Calculated properties

We ran Boltzmann equation in the hybrid HSE06 on ZnNi9O10 in P-1 (remark: without scattering by spins) and found that its max-to-min anisotropy ratio of the phonon thermal conductivity at room temperature from HSE06 BTE calculations is 1.14, its HSE06 Boltzmann-transport lattice thermal conductivity κl along the poorest-conducting direction at room temperature is 18.70 W/m·K and its directionally averaged HSE06 κL at room temperature is 20.14 W/m·K. When MgNi3O4 in P4/mmm is calculated with Boltzmann equation in the hybrid HSE06 (remark: without scattering by spins), the max-to-min anisotropy ratio of the phonon thermal conductivity at room temperature from HSE06 BTE calculations is 1.26, the HSE06 lattice thermal conductivity along the least conductive direction at room temperature is 28.9 W/m·K and the HSE06-BTE ⟨κl⟩ at room temperature is 33.90 W/m·K. When nickel metasilicate in C2/c is calculated with Boltzmann equation in the hybrid HSE06 (remark: without scattering by spins), the max-to-min anisotropy ratio of the phonon thermal conductivity at room temperature from HSE06 BTE calculations is 2.48, the HSE06 Boltzmann-transport lattice thermal conductivity κl along the poorest-conducting direction at room temperature is 3.26 W/m·K, the HSE06-BTE ⟨κl⟩ at room temperature is 5.09 W/m·K and the κl,avg (HSE06, T = 300 K, grain size 20 nm) is 3 W/m·K.